DFT results

adsorbed CH3NC(CH3)NCH on Ru(10-15) | rev-vdW-DF2 (remark: this method missed its lab check) | formation energy (against CH4(g), NH3(g) and H2(g)): 2.98 eV